Calculated properties

Within GW (G₀W₀@PBE), lonsdaleite elemental silicon (under uniaxial strain of +1% in the [1-100] direction, other dimensions fixed) is found to have a computed lowest direct bandgap of 1.512 eV. Experimentally, unstrained Si (phase not stated) has a smallest direct gap of 3.4 eV (4 K).

Within GW (G₀W₀@PBE), Sn3MgO4 (Amm2, no. 38) is found to have a computed E_gap of 1.6 eV.

Within GGA-PBE, a freestanding sheet of SnPtSe4 (uniaxially strained in-plane by +1.2%, normal to a shortest lattice vector) is found to have a frequency of the lowest Γ-point optical mode (negative values denote imaginary frequencies) of 78.14 cm⁻¹.

ordered Sn0.5Ge0.5Se2 (I-4, no. 82) was studied in RPBE, where its computed E_gap equals 1.6 eV.

PdNi3GeSi3 (Pm) (+2% biaxial strain in the (100) plane) was studied in r²SCAN, where its lattice constant a equals 5.213 Å, its lattice parameter b equals 3.446 Å, its cell length c equals 5.925 Å, its ρ equals 6.855 g cm⁻³, its mean NN distance equals 2.320 Å and its shortest Ge nearest-neighbour distance equals 2.423 Å.

Mg3AsBi (Cmme, no. 67) (at 2 GPa) was studied in GGA-PBE, where its maximum first-shell bond length around bismuth equals 3.066 Å and its volume strain εV equals -4.929 %.

Within LDA, IrNiSi (P63/mmc, no. 194) is found to have an electronic density of states at the Fermi level N(EF) of 0.561 states/eV per atom.

Within revPBE, Fe3Co2Mn (P-3m1, no. 164) (biaxially strained by +0.5% in the (0001) plane) is found to have a density of states within about 0.2 eV of the Fermi energy of 0.860 states/eV per atom, a degree of spin polarisation around EF of 40.03 % and a maximum spin magnetic moment on a single atom of 2.606 Bohr magnetons.

Au3CuSn4 (Pmma) was studied in GGA-PBEsol, where its cell volume per atom equals 22 Å³ per atom.

Within B3LYP, SrCaTi2O6 (I-42m, no. 121) is found to have a computed lowest direct bandgap of 4.055 eV.

Cs2SnBr2I4 (Imm2, no. 44) (+1.6% strain applied along the [001] axis) was studied in GGA-PBE, where its lattice constant a equals 8.408 Å, its lattice parameter b equals 11.71 Å, its cell length c equals 8.476 Å, its ρ equals 4.188 g cm⁻³, its mean NN distance equals 3.106 Å and its shortest Cs nearest-neighbour distance equals 4.161 Å.

Within GGA-PBE, Mg7Nb (Fm-3m, no. 225) (remark: doubtful) is found to have a density of states within about 0.2 eV of the Fermi energy of 0.391 states/eV per atom.